Simulation summary

Task: estimate the r2SCAN meta-GGA result for jeremejevite (Al6(BO3)5F3).
Answer: bulk/shear modulus ratio 1.55, compressional wave velocity 9.62 km s⁻¹, sound velocity vT (shear mode) 5.66 km s⁻¹, average sound velocity 6.27 km s⁻¹, θD 900 K and κL,min 2.7 W m-1 K-1

Q: What does r2SCAN meta-GGA give for MoMn2GeN (space group P4/mbm) (remark: metallic, and in good metals electrons carry most of the heat)?
A: The bulk/shear modulus ratio is 2.05, the compressional wave velocity is 5.60 km s⁻¹, the sound velocity vT (shear mode) is 3.04 km s⁻¹, the average sound velocity is 3.40 km s⁻¹, the θD is 436 K and the κL,min is 1.2 W m-1 K-1.

Task: estimate the r2SCAN meta-GGA result for V3Mn4Si (space group R-3m, rhombohedral) (remark: metallic, and in good metals electrons carry most of the heat).
Answer: bulk/shear modulus ratio 1.28, compressional wave velocity 6.10 km s⁻¹, sound velocity vT (shear mode) 3.77 km s⁻¹, average sound velocity 4.16 km s⁻¹, θD 525 K and κL,min 1.4 W m-1 K-1

Task: estimate the r2SCAN meta-GGA result for Mg3Ag4Ga4 (space group C2/m, monoclinic) (remark: metallic, and in good metals electrons carry most of the heat).
Answer: bulk/shear modulus ratio 2.94, compressional wave velocity 4.04 km s⁻¹, sound velocity vT (shear mode) 1.95 km s⁻¹, average sound velocity 2.20 km s⁻¹, θD 251 K and κL,min 0.65 W m-1 K-1

Task: estimate the r2SCAN+U result for MgCo3MnO8 (space group C2).
Answer: bulk/shear modulus ratio 1.73, compressional wave velocity 6.54 km s⁻¹, sound velocity vT (shear mode) 3.74 km s⁻¹, average sound velocity 4.15 km s⁻¹, θD 570 K and κL,min 1.7 W m-1 K-1

Task: estimate the r2SCAN+U result for Ca3Fe2Zr2SiO12 (space group I4_1/acd, tetragonal).
Answer: bulk/shear modulus ratio 1.98, compressional wave velocity 7.14 km s⁻¹, sound velocity vT (shear mode) 3.93 km s⁻¹, average sound velocity 4.38 km s⁻¹, θD 560 K and κL,min 1.5 W m-1 K-1

Task: estimate the r2SCAN meta-GGA result for Ca2IrAuN (space group P4/mmm) (remark: metallic, and in good metals electrons carry most of the heat).
Answer: bulk/shear modulus ratio 1.93, compressional wave velocity 4.32 km s⁻¹, sound velocity vT (shear mode) 2.39 km s⁻¹, average sound velocity 2.67 km s⁻¹, θD 297 K and κL,min 0.71 W m-1 K-1

Task: estimate the r2SCAN+U result for MnBO3 (space group C2/c, monoclinic).
Answer: bulk/shear modulus ratio 2.11, compressional wave velocity 7.94 km s⁻¹, sound velocity vT (shear mode) 4.28 km s⁻¹, average sound velocity 4.78 km s⁻¹, θD 680 K and κL,min 2.1 W m-1 K-1